DFT results

* C49 TiSi2 (space group Cmcm), (101) surface: r2SCAN meta-GGA work function φ 4.2 eV; vs experimental value: TiSi2 (Fddd): work function 3.95 eV
* V12Ga3Ge (space group #47), (100) surface plane: r2SCAN meta-GGA surface energy γ 2.2 J/m2